Computed values

Crystal  Symmetry  Method  Remark  Energy of mixing from MgCuInTe3 and MgCuInS3 in the Cm structure [meV/atom]
MgCuInTe2S  Cm  optPBE-vdW  doubtful: it includes the strain energy of another functional's geometry  36.40